Computed values

Crystal	System	Theory	Result
the transition state of the gas-phase protolysis Ni(CH2CHCH2)Cp + N2H4 → Ni(CH2CHCH2)(NH2NH) + CpH	singlet path	ωB97X-D3(BJ)	forming H–C bond length 1.21 Å; MBO of the forming H–C bond 0.68
the reactant complex of the gas-phase reaction HfCpCl3 + Si(NH2)(OSiH3)3 → Hf(NHSi(OSiH3)3)Cl3 + CpH	singlet; second reactant: a molecular model of an amino group on oxide; surface modeled: silicon oxynitride	ωB97X-D3(BJ)	r(H–C) for the bond made in the reaction 3.11 Å; MBO(H–C) for the bond formed during the reaction 0.00